Computed values

According to r²SCAN, α-Ga$_{2}$O$_{3}$ (R-3c) with 1.56 at.% of the Ga sublattice occupied by Sn (6.5×10^20 cm^-3) (regularly spaced neutral dopants, constrained to the pristine r2SCAN cell, no SO coupling) (remark: the same calculation in HSE06 missed its lab check) has a Fermi level with the valence band maximum set to zero of 4.341 eV, an optical m* for n-type carriers of 0.377 m_0 and a Drude plasma frequency of 1.54 eV.
According to TASK on r2SCAN geometries, arsenic-doped Si$_{3}$Ge (P-4m2) containing 1.9×10²⁰ cm⁻³ of substitutional As_Si (0.521% of that sublattice) (ordered-alloy crystal, periodically repeated neutral dopant, C2v site next to 2 Si and 2 Ge, fixed undoped r2SCAN cell, no spin–orbit coupling) (remark: the same calculation in HSE06 missed its lab check; another form is close in energy, and other methods may prefer it; the sampled k-points may miss some valleys) has a Fermi level with the valence band maximum set to zero of 1.003 eV, an optical m* for n-type carriers of 0.455 m_0 and a Drude plasma frequency of 0.755 eV.
According to LAK on r2SCAN geometries, InGaZnO$_{4}$ (space group R3m) with 1% F substitution on the O sublattice (4.9×10²⁰ cm⁻³) (Ga and Zn in separate layers, periodic neutral dopants, site beside 1 Ga and 3 Zn, undoped r2SCAN lattice, site symmetry 3m, no SOC) (remark: the same calculation in HSE06 missed its lab check; another form is close in energy, and other methods may prefer it) has a Fermi level with the valence band maximum set to zero of 2.734 eV, an increase in the optical absorption threshold energy of 0.758 eV, an optical m* for n-type carriers of 0.360 m_0 and a Drude plasma frequency of 1.37 eV.
According to LAK on r2SCAN geometries, GaN (P63mc) at a doping level of 1.2×10²¹ cm⁻³ (2.78% substitution of Ga by Zr) (regularly spaced neutral dopants, constrained to the pristine r2SCAN cell, no SO coupling) (remark: the same calculation in HSE06 missed its lab check) has a Fermi level with the valence band maximum set to zero of 4.021 eV, an increase in the optical absorption threshold energy of 1.506 eV, an optical m* for n-type carriers of 0.489 m_0 and a Drude plasma frequency of 1.85 eV.
According to r²SCAN, wurtzite CdS (P63mc) with In on 1.39% of the Cd sites (2.8×10²⁰ cm⁻³) (periodic array of neutral dopants, at the undoped r2SCAN+rVV10 lattice, no spin-orbit coupling) (remark: the same calculation in HSE06 missed its lab check) has a Fermi level with the valence band maximum set to zero of 2.285 eV, an increase in the optical absorption threshold energy of 0.716 eV, an optical m* for n-type carriers of 0.313 m_0 and a Drude plasma frequency of 1.11 eV.
According to HSE06 on r2SCAN geometries, AlP (space group F-43m) doped with 3.8×10²⁰ cm⁻³ Te occupying 1.56% of the P sublattice (regularly spaced neutral dopants, constrained to the pristine r2SCAN cell, no SO coupling) (remark: this method missed its lab check) has a Fermi level with the valence band maximum set to zero of 2.481 eV, an optical m* for n-type carriers of 0.367 m_0 and a Drude plasma frequency of 1.19 eV.
At the r²SCAN level, wurtzite CdSe (P6₃mc) in which I replaces 6.25% of the Se atoms, a dopant density of 1.1×10²¹ cm⁻³ (neutral dopant repeated periodically, cell clamped at the dopant-free r2SCAN+rVV10 lattice, SO coupling ignored) (remark: the same calculation in HSE06 missed its lab check) shows a Fermi level with the valence band maximum set to zero of 2.581 eV, an increase in the optical absorption threshold energy of 1.519 eV, an optical m* for n-type carriers of 0.475 m_0 and a Drude plasma frequency of 1.79 eV.
At the r²SCAN level, MgZnO$_{2}$ (Pmc2₁) containing 6.6×10²⁰ cm⁻³ Al dopants on Zn sites (Al occupancy of 3.12% of the Zn sites) (ordered alloy, neutral dopants in a periodic supercell, undoped r2SCAN lattice parameters, without SOC) (remark: the same calculation in HSE06 missed its lab check) shows a Fermi level with the valence band maximum set to zero of 3.381 eV, an increase in the optical absorption threshold energy of 0.731 eV, an optical m* for n-type carriers of 0.440 m_0 and a Drude plasma frequency of 1.44 eV.